Calculated properties

Crystal & System & Theory & Remark & Result \\
\hline
dissociation of adsorbed Al(C$_2$H$_5$)Cl into adsorbed AlCl and C$_2$H$_5$ on the Al-terminated Al$_3$Ta(110) surface & - & harmonic transition-state theory on r2SCAN+rVV10//rev-vdW-DF2 & the same calculation in rev-vdW-DF2 missed its lab check on barriers; no saddle, and the path may rise further & log10(k$_f$/s⁻¹) at 200 °C 5.1; log10(k$_f$/s⁻¹) at 300 °C 6.6; log10(k$_f$/s⁻¹) at 400 °C 7.6; log10 of the backward rate constant in site⁻¹ s⁻¹ at 300 °C and unit coverages 13.1 \\
atomic H adsorbed on α-cristobalite SiO2(101) with 4.9 single silanols per nm² & coverage 0.61 per nm² & r2SCAN+rVV10 & this method missed its lab check & energy of adsorption, negative when adsorption is favorable -0.08 eV; adsorption energy E$_{ads}$, with ½ E(H$_2$) as the adsorbate reference 2.25 eV \\
dissociative electron ionisation of an isolated RuO(OH) molecule giving neutral Ru(OH), O⁺ and 2 outgoing electrons & - & ωB97M-V//ωB97X-D3(BJ) & not checked against measurements; a ground state's spin is unsure & reaction threshold energy from thermochemistry at 0 K 18.86 eV \\
L10 MgIn & - & PBEsol + Boltzmann transport with electron-phonon scattering & the same calculation in r2SCAN missed its lab check & phonon-limited electrical resistivity along a at 295 K 4.79 μΩ cm; electron-phonon resistivity at 295 K along [001] 5.97 μΩ cm; phonon-limited electrical resistivity at 295 K from the direction-averaged conductivity 5.13 μΩ cm; phonon-limited electron mean free path at 295 K, calculated as ρλ divided by the phonon-limited resistivity 15.0 nm \\
surface reaction CH$_3$OH(ads) + Br(ads) → CH$_3$O(ads) + HBr(ads) on Mo(111) & - & rev-vdW-DF2 & - & breaking O-H bond distance at the TS 3.10 Å; H-Br separation at the saddle point for the nascent bond 1.45 Å; TS imaginary mode frequency with a frozen slab (absolute value) 182 1/cm; net charge on the adsorbate at the saddle point (Bader partitioning) -0.56 e; ZPVE correction to the forward barrier height -0.15 eV \\
non-crystalline Ga$_2$O$_3$ & Ga atom (bonded to 4 O at 1.83 to 1.87 Å) (the highest in coupling of 3 such), pristine, quenched model 1 & r2SCAN with semicore states & such values missed their lab check; a learned potential made the glass & C_Q (e²qQ/h) of ⁷¹Ga -14.3 MHz \\
amorphous In-Ga-Zn oxide (In:Ga:Zn = 2:2:1) & O atom (bonded to 2 In and 1 Ga; 2.64 Å from the defect) at interstitial H (charge +1; as a hydroxyl; nearest metals Ga at 2.3 Å, Zn at 2.6 Å, Ga at 2.9 Å, In at 3.1 Å and Ga at 3.2 Å) & LAK on r2SCAN geometries & such values missed their lab check; a learned potential made the glass; includes a lasting rearrangement of the glass & ¹⁷O QCC (C_Q) 3.62 MHz \\
gas-phase conversion of TiF$_4$ to Ti(NH$_2$NH)F$_3$ via protonolysis by N$_2$H$_4$ with release of HF & - & PBE0-D3(BJ)//ωB97X-D3(BJ) & the same calculation in ωB97M-V missed its lab check on activation energies; the saddle lies below the separated products & ΔH‡ (298 K, singlet path, vs. separated reactants) 28.5 kJ/mol \\